Calculated properties

DFT (PBEsol) run on PdNiSi in P-62m, +3% uniaxial strain along [0001] finished: lattice parameter along the a axis = 6.016 Å, unit-cell parameter c = 3.548 Å, density ρ = 8.654 g/cm3, mean nearest-neighbour distance = 2.341 Å, distance from palladium to the closest atom in its first coordination shell = 2.425 Å, distance from Pd to its farthest first-shell neighbor = 2.765 Å
PET-OMAD-S (machine-learned potential) run on monoclinic ordered Ge0.5Si4.5C in Pm, -1% uniaxial strain along [100] finished: energy relative to the unstrained structure = 0.977 meV per atom, uniaxial stress (tension positive) = -1.810 GPa